Computed values

compound; space group; theory; mean Bader atomic volume of cadmium [Å3]; mean Bader atomic volume of tin [Å3]; mean Bader atomic volume of antimony [Å3]; mean Bader atomic volume of arsenic [Å3]
ordered CdSnSb₁.₅As₀.₅; #5; r2SCAN+rVV10; 25.7; 29.3; 39.6; 32.6